Computed values

- ordered IrGa₀.₅Al₀.₅ [Fm3̄m, no. 225]: r²SCAN+rVV10 density 14.78 g cm⁻³, formation energy ΔEcp relative to the most competing phases 11 meV/atom, E_coh 6.21 eV/atom, electronic density of states at the Fermi level N(EF) 0.23 per eV per atom
- Ga₂Y₄BaTe₄ [P6₃/mmc, no. 194]: r2SCAN meta-GGA density 5.99 g cm⁻³, formation energy ΔEcp relative to the most competing phases 68 meV/atom, E_coh 4.45 eV/atom, electronic density of states at the Fermi level N(EF) 0.32 per eV per atom
- ScLaGe [P4/nmm, no. 129]: r2SCAN meta-GGA density 5.47 g cm⁻³, formation energy ΔEcp relative to the most competing phases 9 meV/atom, E_coh 4.77 eV/atom, electronic density of states at the Fermi level N(EF) 0.59 per eV per atom
- Li3O2 [P63/mmc]: r2SCAN meta-GGA density 2.10 g cm⁻³, formation energy ΔEcp relative to the most competing phases 153 meV/atom, E_coh 3.73 eV/atom
- Sc₂Li₂CO₂ [R3̄m, no. 166]: GGA-PBEsol density 3.45 g cm⁻³, formation energy ΔEcp relative to the most competing phases 23 meV/atom
- Ga₃Fe₂N₅ [Imm2, no. 44]: r2SCAN meta-GGA density 5.73 g cm⁻³, formation energy ΔEcp relative to the most competing phases 55 meV/atom, E_coh 4.58 eV/atom
- NbZrAcO₆ [P3̄1c, no. 163]: r2SCAN meta-GGA density 6.21 g cm⁻³, formation energy ΔEcp relative to the most competing phases 52 meV/atom, E_coh 7.11 eV/atom
- Be₄HgTe₄ [R3m, no. 160]: r2SCAN meta-GGA density 5.66 g cm⁻³, formation energy ΔEcp relative to the most competing phases 43 meV/atom, E_coh 3.12 eV/atom
- GeV₂O₆ [P1̄, no. 2]: r²SCAN+U density 4.83 g cm⁻³, formation energy ΔEcp relative to the most competing phases 61 meV/atom
- Rh₅Ga₃O₁₂ [R3, no. 146]: r2SCAN meta-GGA density 7.41 g cm⁻³, formation energy ΔEcp relative to the most competing phases 33 meV/atom, E_coh 4.81 eV/atom
- GaB₄N₅ [P3, no. 143]: r2SCAN meta-GGA density 4.41 g cm⁻³, formation energy ΔEcp relative to the most competing phases 210 meV/atom, E_coh 6.18 eV/atom
- Co₃Fe₂W₂Ti₃NaAs₆ [P3m1, no. 156]: r2SCAN meta-GGA density 7.84 g cm⁻³, formation energy ΔEcp relative to the most competing phases 63 meV/atom, E_coh 4.72 eV/atom
- Au₃PtH [P3m1, no. 156]: r2SCAN meta-GGA density 17.84 g cm⁻³, electronic density of states at the Fermi level N(EF) 0.255 per eV per atom
- Bi₂Ca₃O₆ [P2₁/c, no. 14]: r2SCAN meta-GGA density 5.60 g cm⁻³, formation energy ΔEcp relative to the most competing phases 127 meV/atom, E_coh 4.75 eV/atom
- Ga₂ZnIr₂RuGe₂ [Pnna, no. 52]: r2SCAN meta-GGA density 11.58 g cm⁻³, formation energy ΔEcp relative to the most competing phases 26 meV/atom, E_coh 4.81 eV/atom
- Mo₂Sn₂In₃S₄ [R3̄m, no. 166]: r²SCAN+rVV10 density 6.25 g cm⁻³, formation energy ΔEcp relative to the most competing phases 37 meV/atom, E_coh 4.07 eV/atom, electronic density of states at the Fermi level N(EF) 0.27 per eV per atom
- AuPtTe₄ [P3̄m1, no. 164]: r²SCAN+rVV10 density 9.85 g cm⁻³, formation energy ΔEcp relative to the most competing phases 17 meV/atom, E_coh 3.56 eV/atom, electronic density of states at the Fermi level N(EF) 0.52 per eV per atom
- Ti2TlC [R-3m]: r2SCAN meta-GGA density 8.49 g cm⁻³, formation energy ΔEcp relative to the most competing phases 21 meV/atom, E_coh 5.43 eV/atom, electronic density of states at the Fermi level N(EF) 0.35 per eV per atom [measured: Ti2TlC (P63/mmc): density = 8.59 g/cm³ (X-ray diffraction)]
- TiGe₂O₆ [Cmmm, no. 65]: r2SCAN meta-GGA density 5.50 g cm⁻³, formation energy ΔEcp relative to the most competing phases 14 meV/atom, E_coh 5.58 eV/atom
- Sr3BiN [Pm-3m]: r2SCAN meta-GGA density 5.66 g cm⁻³, formation energy ΔEcp relative to the most competing phases -167 meV/atom, E_coh 3.56 eV/atom
- ordered Sn₀.₅Ge₀.₅S [P2₁/m, no. 11]: r²SCAN+rVV10 density 4.63 g cm⁻³, formation energy ΔEcp relative to the most competing phases 30 meV/atom, E_coh 3.80 eV/atom
- GaAgSi₂As₂P₂ [C2, no. 5]: r2SCAN meta-GGA density 4.44 g cm⁻³, formation energy ΔEcp relative to the most competing phases 32 meV/atom, E_coh 3.63 eV/atom
- Ru₂BiO₇ [I2₁2₁2₁, no. 24]: r2SCAN meta-GGA density 6.58 g cm⁻³, formation energy ΔEcp relative to the most competing phases 94 meV/atom, E_coh 4.46 eV/atom, electronic density of states at the Fermi level N(EF) 0.17 per eV per atom
- Sc₃As₂Te [P3̄m1, no. 164]: GGA-PBEsol density 5.36 g cm⁻³, formation energy ΔEcp relative to the most competing phases 27 meV/atom, electronic density of states at the Fermi level N(EF) 0.27 per eV per atom
- Cr₄YLa₃O₁₆ [P4̄, no. 81]: r²SCAN+U density 5.18 g cm⁻³, formation energy ΔEcp relative to the most competing phases 23 meV/atom
- Al₄NiNdGe₂ [R3̄m, no. 166]: r2SCAN meta-GGA density 4.97 g cm⁻³, formation energy ΔEcp relative to the most competing phases -34 meV/atom, electronic density of states at the Fermi level N(EF) 0.17 per eV per atom
- YAc2RhO7 [Cmcm]: r2SCAN meta-GGA density 7.90 g cm⁻³, E_coh 6.05 eV/atom, electronic density of states at the Fermi level N(EF) 0.154 per eV per atom
- Heusler FeCo₂Si: r2SCAN meta-GGA density 7.65 g cm⁻³, formation energy ΔEcp relative to the most competing phases -44 meV/atom, E_coh 5.10 eV/atom, electronic density of states at the Fermi level N(EF) 0.17 per eV per atom
- Li2Pt2As [C2/c]: r2SCAN meta-GGA density 9.37 g cm⁻³, formation energy ΔEcp relative to the most competing phases 54 meV/atom, E_coh 4.11 eV/atom, electronic density of states at the Fermi level N(EF) 0.12 per eV per atom
- Mo₂Li₃N₄ [R3̄m, no. 166]: r2SCAN meta-GGA density 5.45 g cm⁻³, E_coh 4.66 eV/atom, electronic density of states at the Fermi level N(EF) 0.20 per eV per atom
- GeSi₂O₆ [C2, no. 5]: r2SCAN meta-GGA density 3.21 g cm⁻³, formation energy ΔEcp relative to the most competing phases 29 meV/atom, E_coh 5.95 eV/atom
- ZnV4O11 [C2/m]: r2SCAN meta-GGA density 3.54 g cm⁻³, E_coh 5.59 eV/atom